Simulation summary

| Crystal | Case | Method | Remark | Result |
|---|---|---|---|---|
| amorphous SiO2 with 4.1 OH per 100 Å² of surface | reaction O-H* + Hf(NMe2)4 → O-Hf(NMe2)3* + HNMe2 (Hf(NMe2)4 = tetrakis(dimethylamido)hafnium) at a full inhibitor layer of trimethoxy(propyl)silane (bound by Si(nPr)(OMe)3 + H* → SiC5H13O2* + CH4O; 2.8 per nm²), 1.45 nm² supercell, gas pressure 10 Pa | transition-state theory on optB88-vdW//r2SCAN+rVV10 | not checked against measurements; from a constrained structure, not a true saddle; one patch of a glass that a learned potential made; the slab has a lower form; with estimated vibrations | Arrhenius parameter E_a for the rate constant from the adsorbed state at 250 °C 2.50 eV; base-10 logarithm of the unimolecular rate constant from the adsorbed state in s⁻¹ at 250 °C -14.2; decadic logarithm of the reaction probability per incident molecule at 250 °C -25.3 |
| NH2/NH-terminated amorphous Si3N4 (4.3 NH2/nm², 4.3 NH/nm²) | reaction Si(nBu)(OH)3 → C4H11O3Si* + H* (by O-H scission, opening one of the surface's Si-N bonds; Si(nBu)(OH)3 = butyltrihydroxysilane), 1.16 nm² supercell, gas pressure 10 Pa | transition-state theory on ωB97M-V//r2SCAN+rVV10 | r2SCAN+rVV10 missed its lab check on sticking probabilities; crowded by its periodic images; its edge-sharing tetrahedra may be unusually reactive; one patch of a glass that a learned potential made; the slab has a lower form | Arrhenius parameter E_a for the rate constant from the adsorbed state at 250 °C 1.07 eV; base-10 logarithm of the unimolecular rate constant from the adsorbed state in s⁻¹ at 250 °C 2.0; log10 of the reverse rate constant in s⁻¹ at 250 °C -2.7; log10 of the forward turnover frequency in s⁻¹ at 250 °C, neglecting the reverse reaction -1.2 |
| Ru(0001) (clean surface) | reaction Hf(NEtMe)4 → C12H31HfN4* + H* (by C-H scission; Hf(NEtMe)4 = tetrakis(ethylmethylamido)hafnium) at a full inhibitor layer of (dimethylamino)trimethylsilane (bound by SiMe3(NMe2) → SiC5H14N* + ½ H2; 1.9 per nm²), less one molecule per cell,, 1.57 nm² supercell, gas pressure 10 Pa | transition-state theory on optB88-vdW//r2SCAN+rVV10 | not checked against measurements; an unconfirmed saddle; the inhibitors move aside, over an unknown barrier; with estimated vibrations | Arrhenius parameter E_a for the rate constant from the adsorbed state at 250 °C 0.50 eV; base-10 logarithm of the unimolecular rate constant from the adsorbed state in s⁻¹ at 250 °C 8.2; log10 of the reverse rate constant in s⁻¹ at 250 °C 5.6; decadic logarithm of the reaction probability per incident molecule at 250 °C 0.0 |
| bare W(110) | reaction RuCpEt(CO)2 → C9H9O2Ru* + H* (by C-H scission; RuCpEt(CO)2 = dicarbonyl(cyclopentadienyl)(ethyl)ruthenium), 1.13 nm² cell, gas at 10 Pa | transition-state theory on rev-vdW-DF2//r2SCAN+rVV10 | this method missed its lab check on sticking probabilities | Arrhenius parameter E_a for the rate constant from the adsorbed state at 250 °C 0.10 eV; base-10 logarithm of the unimolecular rate constant from the adsorbed state in s⁻¹ at 250 °C 12.2; log10 of the reverse rate constant in s⁻¹ at 250 °C 4.9; decadic logarithm of the reaction probability per incident molecule at 250 °C 0.0 |
| amorphous HfO2 with 6.7 OH per nm² | reaction [C5H7O2]* + Hf(NMe2)4 → NMe2* + [C5H7O2]Hf(NMe2)3* (Hf(NMe2)4 = tetrakis(dimethylamido)hafnium) at a full inhibitor layer of acetylacetone (enol) (bound by Hacac + OH* → C5H7O2* + H2O; 3.3 per nm²), 1.19 nm² cell, gas at 10 Pa | transition-state theory on HSE06-D3(BJ)//r2SCAN+rVV10 | not checked against measurements; from a constrained structure, not a true saddle; one patch of a glass that a learned potential made; with estimated vibrations | Arrhenius parameter E_a for the rate constant from the adsorbed state at 250 °C 2.23 eV; base-10 logarithm of the unimolecular rate constant from the adsorbed state in s⁻¹ at 250 °C -12.7; decadic logarithm of the reaction probability per incident molecule at 250 °C -25.2 |